DFT results

PdPt$_2$IrSi$_4$ (space group Pm) was studied in MACE-MPA-0 (machine-learned potential), where its atomic volume equals 14.9 A^3/atom.
Within DFT-PBEsol, a 2D form of SnSSe (with the lattice vectors of PtSSe) is found to have a softest optical mode frequency at q = 0 (negative if unstable) of 137.5 cm⁻¹.
CrMn$_2$O$_4$ (space group C2/c) was studied in vdW-DF-cx, where its atomic volume equals 10.6 A^3/atom.
Within RPBE, InBN$_2$ (space group R3m) is found to have a computed E$_g$ of 0.91 eV.